Simulation summary

formula & symmetry & method & result \\
\hline
Ni7Si2Sb & I4/mmm & r2SCAN & unscreened plasma energy of free electrons 4.16 eV; least unscreened plasma energy over polarisations 4.09 eV; lowest plasmon 18.65 eV; plasmonic quality −ε1/ε2 at 633 nm 0.34; sunlight absorbed by an opaque piece 40 %; daylight through a 10 nm film 28 % \\
La3Ag4Zn4 & Immm & r2SCAN & interband ε2 (3 eV) 4.7; interband ε2 (5 eV) 6.2 \\